DFT results

Co substituting for Si at the Σ3 (112)[1-10] symmetric tilt boundary in fluorite CoSi₂, one antisite atom per 1.04 nm² | r2SCAN (remark: not checked against measurements) | segregation energy from a substitutional site in bulk CoSi2 (negative if bound) (most stable site) -0.79 eV